Compound  Space group  System  Functional  Result
VWRuC  P-6m2  -  r2SCAN  density of states within about 0.2 eV of the Fermi level 0.586 states/eV per atom
HfVInN  P-3m1  at the lattice parameters of HfTiInN  r2SCAN  density of states within about 0.2 eV of the Fermi level 0.474 states/eV per atom
Rh2CuAl  P4mm  -  PBEsol  density of states within about 0.2 eV of the Fermi level 0.889 states/eV per atom; mean Fermi velocity 2.989 10⁵ m/s; shear modulus (Hill average) 77.78 GPa; Young's modulus (Hill average) 207.4 GPa; elastic constant C11 267.6 GPa; elastic constant C12 158.6 GPa
AuGeSiP3  Cm  on the lattice of AgGeSiP3  r2SCAN  density of states within about 0.2 eV of the Fermi level 0.095 states/eV per atom